DFT results

Crystal & Space group & Theory & net spin moment [μB per atom] \\
\hline
FeCo2PtN & P4/mmm & DFT (LDA) & 1.15 \\
KMnBiCl6 & P312, trigonal & PBEsol+SOC & 0.56 \\
FeMg6Ge2 & P-62m, hexagonal & DFT (LDA) & 0.20 \\
RuAuF6 & P-31c, trigonal & DFT-r2SCAN & 0.38 \\